Formula & Symmetry & Functional & Energy of mixing from AgAlSe2 and AgAlS2 in the I-42d structure [meV/atom] \\
\hline
orthorhombic AgAlSeS & I2$_1$2$_1$2$_1$ & r2SCANh+SOC & 4.765 \\